DFT results

Crystal, Symmetry, Case, Method, E_surf [J/m^2]
Ta3NbNi2, Fmm2, "(021) surface, no spin", r²SCAN, 2.94
Y2Zr2O7, Fd-3m, (211) surface, r²SCAN, 1.66
NaRhS2, P-3m1, (10-12) surface, r²SCAN, 0.71
K₂S₃Ti, "Cmcm, orthorhombic", (111) facet, r2SCAN+rVV10, 0.35